Calculated properties

We ran transition-state theory on optB88-vdW//r2SCAN+rVV10 on the reaction [C2H5O]* + Ru(EtCp)2 → EtCp* + [C2H5O]Ru(EtCp) (Ru(EtCp)2 = bis(ethylcyclopentadienyl)ruthenium) at a full inhibitor layer of ethanol (bound by EtOH + OH* → C2H5O* + H2O; 5.9 per nm²), less one molecule per cell, on amorphous HfO2 with 6.7 OH per 100 Å² of surface (A = 1.19 nm², P = 10 Pa) (remark: not checked against measurements; from a constrained structure, not a true saddle; one patch of a glass that a learned potential made; with estimated vibrations) and found that its log10 of the rate constant of the reaction from the adsorbed state in s⁻¹ (250 °C) is -40.2. We ran transition-state theory on rev-vdW-DF2//r2SCAN+rVV10 on the reaction HCOOH → O2CH* + H* (by O-H scission) on clean tungsten (110) surface (A = 1.13 nm², P = 10 Pa) (remark: this method missed its lab check on sticking probabilities; with estimated vibrations) and found that its log10 of the rate constant of the reaction from the adsorbed state in s⁻¹ (250 °C) is 8.1. When the reaction N-H* + Ru(tmm)(CO)3 → N-Ru(CO)3(tmm·H)* (Ru(tmm)(CO)3 = tricarbonyl(trimethylenemethane)ruthenium) at a full inhibitor layer of 2,2,6,6-tetramethyl-3,5-heptanedione (enol) (bound by Hthd + NH2* → C11H19O2* + NH3; 1.7 per nm²) on amorphous Si3N4 with 4.3×10¹⁴ cm⁻² NH2 and 4.3×10¹⁴ cm⁻² NH (A = 1.16 nm², P = 10 Pa) is calculated with transition-state theory on HSE06-D3(BJ)//r2SCAN+rVV10 (remark: not checked against measurements; from a constrained structure, not a true saddle; its edge-sharing tetrahedra may be unusually reactive; one patch of a glass that a learned potential made; the slab has a lower form; with estimated vibrations), the log10 of the rate constant of the reaction from the adsorbed state in s⁻¹ (250 °C) is -31.1. We ran transition-state theory on optB88-vdW//r2SCAN+rVV10 on the reaction Ru(tmm)(CO)3 → Ru(tmm)(CO)2* + CO* (Ru(tmm)(CO)3 = tricarbonyl(trimethylenemethane)ruthenium) at a full inhibitor layer of butanal (bound by butanal → C4H7O* + ½ H2; 3.8 per nm²), less one molecule per cell, on clean ruthenium (0001) surface (A = 1.57 nm², P = 10 Pa) (remark: not checked against measurements; from a constrained structure, not a true saddle; the inhibitors move aside, over an unknown barrier; the top may be a constrained point on the way into the layer; with estimated vibrations) and found that its log10 of the rate constant of the reaction from the adsorbed state in s⁻¹ (250 °C) is 8.0. When the reaction [C5H9O2]* + Ru(EtCp)2 → EtCp* + [C5H9O2]Ru(EtCp) (Ru(EtCp)2 = bis(ethylcyclopentadienyl)ruthenium) at a full inhibitor layer of pivalic acid (bound by tBuCOOH + OH* → C5H9O2* + H2O; 2.8 per nm²), less one molecule per cell, on amorphous SiO2 with 4.1 OH per 100 Å² of surface (A = 1.45 nm², P = 10 Pa) is calculated with transition-state theory on ωB97M-V//r2SCAN+rVV10 (remark: not checked against measurements; from a constrained structure, not a true saddle; one patch of a glass that a learned potential made; the slab has a lower form; with estimated vibrations), the log10 of the rate constant of the reaction from the adsorbed state in s⁻¹ (250 °C) is -39.4. We ran transition-state theory on rev-vdW-DF2//r2SCAN+rVV10 on the reaction MeSH → CH3S* + H* (by C-H scission, with the H going to the surface's N; MeSH = methanethiol) on clean TiN(100) surface (A = 1.16 nm², P = 10 Pa) (remark: this method missed its lab check on sticking probabilities; with estimated vibrations) and found that its log10 of the rate constant of the reaction from the adsorbed state in s⁻¹ (250 °C) is 1.6. When the reaction O-H* + MoO2Cl2 → O-MoO2Cl* + HCl at a full inhibitor layer of ethanethiol (bound by EtSH + OH* → C2H5S* + H2O; 4.5 per nm²) on amorphous Al2O3 with 7.2 OH per 100 Å² of surface (A = 1.11 nm², P = 10 Pa) is calculated with transition-state theory on HSE06-D3(BJ)//r2SCAN+rVV10 (remark: not checked against measurements; an unconfirmed saddle; one patch of a glass that a learned potential made; the slab has a lower form; with estimated vibrations), the log10 of the rate constant of the reaction from the adsorbed state in s⁻¹ (400 °C) is 2.6. When the reaction Si2Cl6 → Si2Cl5* + Cl* at a full inhibitor layer of butanethiol (bound by BuSH → C4H9S* + ½ H2; 6.1 per nm²), less one molecule per cell, on clean copper (111) surface (A = 1.48 nm², P = 10 Pa) is calculated with transition-state theory on rev-vdW-DF2//r2SCAN+rVV10 (remark: not checked against measurements; the inhibitors move aside, over an unknown barrier; with estimated vibrations), the log10 of the rate constant of the reaction from the adsorbed state in s⁻¹ (400 °C) is -1.8. When the reaction Si-H* + SiH4 → Si-SiH3* + H2 on 2×1 reconstruction of the Si0.5Ge0.5 (100) surface terminated with one hydrogen per dimerized atom (A = 1.22 nm², P = 10 Pa) is calculated with transition-state theory on optB88-vdW//r2SCAN+rVV10 (remark: r2SCAN+rVV10 missed its lab check on sticking probabilities; one random arrangement of the alloy; other bonds change too; with estimated vibrations), the log10 of the rate constant of the reaction from the adsorbed state in s⁻¹ (250 °C) is -8.2.